{"formula": "(111) face of bare copper", "case": "ordered monolayer of the thiol C12H23F3S (R-SH → RS* + ½ H2, R = 12,12,12-trifluorododecyl), packing density 3.64 molecules/nm², 1 per supercell", "xc": "r²SCAN+rVV10 on rev-vdW-DF2 geometries", "remark": "not checked against measurements; without the metal adatoms that real thiolates bind", "reaction energy per molecule relative to the uncoated surface and gas-phase molecules (negative = favorable) [eV]": -2.43}